First-principles data

Compound & Case & Functional & Remark & Result \\
\hline
normal Si–Si bond plus one extra N atom near the interface of SiO$_2$ with Si$_{0.5}$Ge$_{0.5}$(001) pseudomorphically strained to Si & 1.6 Å deep in Si$_{0.5}$Ge$_{0.5}$, measured from interface 1 & TASK & one site in one model; the defect moves or rebonds away from this site; its rebonding leaves an atom further out short of a bond; the same calculation in HSE06 missed its lab check & thermodynamic charge-state transition energy (+1/-1) from the valence band top of Si$_{0.5}$Ge$_{0.5}$ 0.20 eV \\
Ge vacancy with added H near the interface of pseudomorphic Si0.5Ge0.5 on Si(001) & 3.5 Å deep in Si$_{0.5}$Ge$_{0.5}$, measured from interface 1 & HISS & one site in one model; one charge is only metastable; the same calculation in HSE06 missed its lab check & thermodynamic charge-state transition energy (+1/0) from the valence band top of Si$_{0.5}$Ge$_{0.5}$ -0.15 eV \\